DFT results

r²SCAN predicts that filled skutterudite As12LaRu4 (space group Im-3) has a ρ_calc of 7.67 g/cm3, an energy above the lowest-energy combination of other phases of -20 meV/atom, a cohesive energy of 4.30 eV/atom and a density of states at the Fermi energy of 0.40 per eV per atom. r²SCAN predicts that PtRa (space group P6_3/mmc) has a ρ_calc of 10.76 g/cm3, an energy above the lowest-energy combination of other phases of -39 meV/atom, a cohesive energy of 4.33 eV/atom and a density of states at the Fermi energy of 0.22 per eV per atom. r²SCAN gives BBeBiH2O5 (space group P1) a ρ_calc of 5.45 g/cm3, an energy above the lowest-energy combination of other phases of 44 meV/atom and a cohesive energy of 4.98 eV/atom. r2SCAN+rVV10 gives Ba2CuPSi2 (space group P3m1) a ρ_calc of 4.90 g/cm3, an energy above the lowest-energy combination of other phases of 57 meV/atom, a cohesive energy of 4.30 eV/atom and a density of states at the Fermi energy of 0.30 per eV per atom. r2SCAN+rVV10 gives Br2HfSiZr (space group P3m1) a ρ_calc of 6.41 g/cm3, a cohesive energy of 5.26 eV/atom and a density of states at the Fermi energy of 0.35 per eV per atom. r2SCAN+D4 gives Br2Cl (space group C2) a ρ_calc of 3.44 g/cm3 and an energy above the lowest-energy combination of other phases of 14 meV/atom. r2SCAN+rVV10 predicts that Ga2Se3 (space group R3m) has a ρ_calc of 5.35 g/cm3, an energy above the lowest-energy combination of other phases of 75 meV/atom and a cohesive energy of 3.44 eV/atom. In the lab, Ga2Se3 (phase not stated) shows a cohesive energy of 3.37 eV per atom (heats of formation). r²SCAN gives CFO3RbSr (space group P-6m2) a ρ_calc of 3.60 g/cm3, an energy above the lowest-energy combination of other phases of -9 meV/atom and a cohesive energy of 5.40 eV/atom. r²SCAN gives O2Ti (space group Pnnm) a ρ_calc of 3.79 g/cm3 and a cohesive energy of 6.68 eV/atom. In the lab, O2Ti (phase not stated) shows a cohesive energy of 6.59 eV per atom (atomization enthalpy at 298 K, from measured heats, thermochemical cycle). In the lab, O2Ti (rutile, P42/mnm) shows a density of 4.25 g/cm³. r²SCAN gives P2RuTi (space group P-6m2) a ρ_calc of 5.97 g/cm3, a cohesive energy of 5.16 eV/atom and a density of states at the Fermi energy of 0.715 per eV per atom. r²SCAN gives CaMgTl (space group P-62m) a ρ_calc of 5.46 g/cm3, an energy above the lowest-energy combination of other phases of 9 meV/atom, a cohesive energy of 2.33 eV/atom and a density of states at the Fermi energy of 0.54 per eV per atom. r2SCAN+rVV10 gives INZr (space group P4_2/nmc) a ρ_calc of 5.31 g/cm3, an energy above the lowest-energy combination of other phases of 31 meV/atom and a cohesive energy of 5.71 eV/atom. In the lab, INZr (FeOCl type, Pmmn) shows a density of 5.31 g/cm³ (X-ray density, X-ray powder diffraction).